Calculated properties

## Q³ α-cristobalite SiO2(101) surface (4.9 SiOH nm⁻²), band of the Si-O stretch of O bonded to Hf and Si (mixed with the Hf-O stretch of O bonded to Hf and Si; one mode per cell) at the reacting site before the step O-HfBr3* + NH3 → O-HfBr2(NH2)* + HBr (earlier: HfBr4 binds at O-H and loses Br as HBr), 1.6 nm² surface cell
rev-vdW-DF2 results
remark: not checked against measurements
infrared intensity (per cell, field normal to the surface): 380 km/mol

## AlN(10-10), with one NH2 on each top Al and one H on each top N, band of the bend of NH bonded to three Al (the 4th highest in wavenumber of 4 such; 2 modes per cell) at the reacting site before the step N-H* + N-Hf(NH2)3* → (N)2Hf(NH2)2* + NH3 (earlier: HfCl4 binds at N-H and loses Cl as HCl, then NH3 replaces the grafted group's Cl with NH2, releasing HCl (three times)), 0.9 nm² cell
r2SCAN+rVV10 results
remark: not checked against measurements
infrared intensity (per cell, field normal to the surface): 20 km/mol

## β-Si3N4(0001) with NH2 and NH coverages of 6.0 and 6.0 nm⁻², band of the antisymmetric deformation of CH3 bonded to O (mixed with the antisymmetric deformation of CH3 bonded to C; 2 modes per cell) at the reacting site after the step N-H* + Hf(MeCp)2Me(OMe) → N-Hf(MeCp)2(OMe)* + CH4, 1.5 nm² surface cell
DFT (PBEsol) results
remark: not checked against measurements; the product may have lower forms; rough, from few k-points
infrared intensity (per cell, summed over both in-plane directions): 16 km/mol

## Ge(100)-(2×1), with one OH and one H on each dimer, and every OH on the same side of the row, band of the rock of CH3 bonded to C (mixed with the rock of CH2 bonded to C and N; the lower in wavenumber of 2 such; one mode per cell) at the reacting site after the step O-H* + Hf(NEtMe)4 → O-Hf(NEtMe)3* + HNEtMe, 1.3 nm² cell
DFT (PBEsol) results
remark: not checked against measurements; the product may have lower forms; rough, from few k-points
infrared intensity (per cell, summed over both in-plane directions): 2.4 km/mol